r2SCAN gives CaNiAl₉ [P6₃/mmc] a √⟨u²⟩ per Cartesian component for Ca at 298 K of 0.140 Å, a √⟨u²⟩ per Cartesian component for Ni at 298 K of 0.080 Å and a √⟨u²⟩ per Cartesian component for Al at 298 K of 0.093 Å.

r2SCAN predicts that CaNiGa₂ [Cmcm] has a √⟨u²⟩ per Cartesian component for Ca at 298 K of 0.098 Å, a √⟨u²⟩ per Cartesian component for Ni at 298 K of 0.086 Å and a √⟨u²⟩ per Cartesian component for Ga at 298 K of 0.095 Å.

r2SCAN gives LiZnSb [F-43m] a √⟨u²⟩ per Cartesian component for Li at 298 K of 0.149 Å, a √⟨u²⟩ per Cartesian component for Zn at 298 K of 0.117 Å and a √⟨u²⟩ per Cartesian component for Sb at 298 K of 0.101 Å.

r2SCAN predicts that Na₃Cd₂SbO₆ [C2/m] has a √⟨u²⟩ per Cartesian component for Na at 298 K of 0.114 Å, a √⟨u²⟩ per Cartesian component for Cd at 298 K of 0.079 Å, a √⟨u²⟩ per Cartesian component for Sb at 298 K of 0.063 Å and a √⟨u²⟩ per Cartesian component for O at 298 K of 0.081 Å.

r2SCAN gives sillimanite (Al₂SiO₅) a √⟨u²⟩ per Cartesian component for Al at 298 K of 0.060 Å, a √⟨u²⟩ per Cartesian component for Si at 298 K of 0.057 Å and a √⟨u²⟩ per Cartesian component for O at 298 K of 0.075 Å.

r2SCAN predicts that double perovskite Gd₂MgIrO₆ has a √⟨u²⟩ per Cartesian component for Gd at 298 K of 0.070 Å, a √⟨u²⟩ per Cartesian component for Mg at 298 K of 0.068 Å, a √⟨u²⟩ per Cartesian component for Ir at 298 K of 0.052 Å and a √⟨u²⟩ per Cartesian component for O at 298 K of 0.078 Å.

r2SCAN predicts that GdY3V4O16 [C222] has a √⟨u²⟩ per Cartesian component for Gd at 298 K of 0.068 Å, a √⟨u²⟩ per Cartesian component for Y at 298 K of 0.069 Å, a √⟨u²⟩ per Cartesian component for V at 298 K of 0.067 Å and a √⟨u²⟩ per Cartesian component for O at 298 K of 0.096 Å.

r2SCAN gives YRhSi [Pnma] a √⟨u²⟩ per Cartesian component for Y at 298 K of 0.075 Å, a √⟨u²⟩ per Cartesian component for Rh at 298 K of 0.074 Å and a √⟨u²⟩ per Cartesian component for Si at 298 K of 0.078 Å.

r2SCAN+U gives InCrO4 [Cmcm] a √⟨u²⟩ per Cartesian component for In at 298 K of 0.081 Å, a √⟨u²⟩ per Cartesian component for Cr at 298 K of 0.076 Å and a √⟨u²⟩ per Cartesian component for O at 298 K of 0.096 Å.

r2SCAN+rVV10 gives CsDyS₂ [P6₃/mmc] a √⟨u²⟩ per Cartesian component for Cs at 298 K of 0.119 Å, a √⟨u²⟩ per Cartesian component for Dy at 298 K of 0.086 Å and a √⟨u²⟩ per Cartesian component for S at 298 K of 0.092 Å.

r2SCAN+rVV10 gives AgAlSiTe₄ [I4̄] a √⟨u²⟩ per Cartesian component for Ag at 298 K of 0.149 Å, a √⟨u²⟩ per Cartesian component for Al at 298 K of 0.119 Å, a √⟨u²⟩ per Cartesian component for Si at 298 K of 0.106 Å and a √⟨u²⟩ per Cartesian component for Te at 298 K of 0.115 Å.

r2SCAN gives NaSm3GeS7 [P63] a √⟨u²⟩ per Cartesian component for Na at 298 K of 0.096 Å, a √⟨u²⟩ per Cartesian component for Sm at 298 K of 0.087 Å, a √⟨u²⟩ per Cartesian component for Ge at 298 K of 0.082 Å and a √⟨u²⟩ per Cartesian component for S at 298 K of 0.088 Å.

r2SCAN+rVV10 predicts that CdZnSn₂As₄ [I4̄] has a √⟨u²⟩ per Cartesian component for Cd at 298 K of 0.125 Å, a √⟨u²⟩ per Cartesian component for Zn at 298 K of 0.120 Å, a √⟨u²⟩ per Cartesian component for Sn at 298 K of 0.101 Å and a √⟨u²⟩ per Cartesian component for As at 298 K of 0.102 Å.

r2SCAN predicts that PtCrSnO₆ [P4₂nm] has a √⟨u²⟩ per Cartesian component for Pt at 298 K of 0.046 Å, a √⟨u²⟩ per Cartesian component for Cr at 298 K of 0.054 Å, a √⟨u²⟩ per Cartesian component for Sn at 298 K of 0.054 Å and a √⟨u²⟩ per Cartesian component for O at 298 K of 0.071 Å.

r2SCAN+rVV10 predicts that Mg(NO3)2·2H2O [P21/c] has a √⟨u²⟩ per Cartesian component for Mg at 298 K of 0.106 Å, a √⟨u²⟩ per Cartesian component for N at 298 K of 0.110 Å, a √⟨u²⟩ per Cartesian component for H at 298 K of 0.207 Å and a √⟨u²⟩ per Cartesian component for O at 298 K of 0.132 Å.

r2SCAN predicts that RbLuO₂ [R3̄m] has a √⟨u²⟩ per Cartesian component for Rb at 298 K of 0.100 Å, a √⟨u²⟩ per Cartesian component for Lu at 298 K of 0.065 Å and a √⟨u²⟩ per Cartesian component for O at 298 K of 0.078 Å.